Within r2SCAN+rVV10, the (010) surface plane of barium bismuth indium sulfide Ba$_2$BiInS$_5$ (space group Cmc2$_1$) is found to have a surface energy per unit area of 0.61 J/m². Within r²SCAN, the (101) surface of Sr4Zr3O10 (space group Fmm2) is found to have a surface energy per unit area of 1.11 J/m². The (310) surface plane of bismuth titanium oxide Bi$_2$TiO$_5$ (space group Cmc2$_1$) was studied in r2SCAN+rVV10, where its surface energy per unit area equals 0.81 J/m². The (0001) surface of ZnMoN2 (space group P63mc) was studied in r2SCAN+rVV10, where its surface energy per unit area equals 2.50 J/m². Within r²SCAN, the (01-11) surface of MgNiSb2 (space group P-3m1) (no spin) is found to have a surface energy per unit area of 0.58 J/m². Within r²SCAN, the (110) surface plane of hafnium osmium arsenide HfOsAs (space group F$\bar{4}$3m) is found to have a surface energy per unit area of 1.45 J/m². Within r²SCAN, the (10$\bar{2}$) surface plane of Mg$_6$AgIn$_3$ intermetallic (space group P2$_1$/m) is found to have a surface energy per unit area of 0.71 J/m². In the lab, MgAl2O4 (spinel, Fd-3m) shows a mean surface energy of 1.8 J/m² (surface enthalpy, average over faces, derived indirectly, oxide melt solution calorimetry). Within r²SCAN, inverse spinel MgAl$_2$O$_4$(001) surface (space group P4$_1$22) is found to have a surface energy per unit area of 1.78 J/m². Within r²SCAN, the (010) surface of Hf4Rh5Ir (space group Cmmm) is found to have a surface energy per unit area of 1.60 J/m². The (001) surface plane of cobalt nickel germanide Co$_2$NiGe$_2$ (space group Pmma) (no spin) was studied in PBEsol, where its surface energy per unit area equals 2.03 J/m². The (110) surface of Mn3Al2Si3O12 (space group Ia-3d) was studied in r2SCAN+U, where its surface energy per unit area equals 2.37 J/m². Within r²SCAN, orthorhombic ZnSnN$_2$(320) surface (space group Pna2$_1$) (remark: may be polar) is found to have a surface energy per unit area of 1.69 J/m². The (0001) surface of Nb5CuSn3 (space group P63/mcm) was studied in r2SCAN+rVV10 (remark: perhaps lowered by a distortion), where its surface energy per unit area equals 2.00 J/m². Within r²SCAN, the (51-1) surface of Pd8Au2Tl (space group C2/m) is found to have a surface energy per unit area of 1.29 J/m². The (100) surface plane of calcium zinc hafnium oxide Ca$_{23}$ZnHf$_4$O$_{32}$ (space group Amm2) was studied in r²SCAN, where its surface energy per unit area equals 0.83 J/m². Within r²SCAN, AlSbO$_3$(01$\bar{1}$5) surface (space group R3m) is found to have a surface energy per unit area of 0.88 J/m². The (120) surface of HfCrCo (space group Amm2) was studied in r²SCAN, where its surface energy per unit area equals 2.42 J/m². Within r²SCAN, the (10-14) surface of Rh2AuSn4 (space group R-3m) is found to have a surface energy per unit area of 0.92 J/m². Within r²SCAN, the (102) surface plane of BaIn$_6$Sn intermetallic (space group P4/mmm) (remark: perhaps lowered by a distortion) is found to have a surface energy per unit area of 0.47 J/m². Within r²SCAN, the (10-11) surface of Nb7Ni6 (space group R-3m) is found to have a surface energy per unit area of 2.59 J/m². Within r²SCAN, the (01$\bar{1}$2) surface plane of CoNi$_8$ intermetallic (space group P$\bar{3}$m1) is found to have a surface energy per unit area of 2.29 J/m². Within r²SCAN, the (10-17) DyKO2 surface (space group R-3m, no. 166) is found to have a surface energy per unit area of 0.77 J/m². Within RPBE, the (010) surface of PtAg2Se (space group Cmcm) is found to have a surface energy per unit area of 0.12 J/m². The (02-21) surface of kagome Fe3Sn2 (space group R-3m) was studied in r²SCAN (remark: perhaps lowered by a distortion), where its surface energy per unit area equals 1.15 J/m².